Computed values

rock-salt LiCl (0 0 1) surface (Fm-3m, No. 225), 5.1 Å thick film by GGA-PBEsol => specific surface energy 0.2 J m-2